HISS gives Cl interstitial in amorphous InGaZnO4 (site with chloride when q = -1, Cl–Zn and Cl–In bond lengths 2.35 and 2.49 Å respectively, n-type limit with E_F at the CBM, vs. 1/2 Cl2) (remark: a learned potential made the glass; not checked against measurements; one site in one model) a formation energy of the defect in the -1 charge state of -1.57 eV. r2SCAN predicts that a-In-Ga-Zn-O (In:Ga:Zn = 3:2:1) containing an O_i defect (at a site where it rests at charge 0 as a peroxide ion, with O bonded to In at 2.13 Å, and O bonded to In at 2.26 Å, In at 2.36 Å, In at 2.37 Å, Fermi level at the conduction band minimum, against ½O2) (remark: a learned potential made the glass; not checked against measurements, and a related check on crystals missed; a single hole may be bound too weakly; one site in one model) has a formation energy of the defect in the -1 charge state of 0.44 eV. optB88-vdW//rev-vdW-DF2 gives the SiSiSi ring adsorbed on Rh(111) (remark: the same calculation in rev-vdW-DF2 missed its lab check; an adsorbate's atoms are at most weakly bonded to each other) a formation energy with SiH4(g) and H2(g) as reference states of -3.91 eV. RPBE//rev-vdW-DF2 predicts that CHCH2OH* on Ir(111) (remark: the same calculation in rev-vdW-DF2 missed its lab check) has a formation energy referenced to gas-phase CH4, H2O and H2 of 2.75 eV.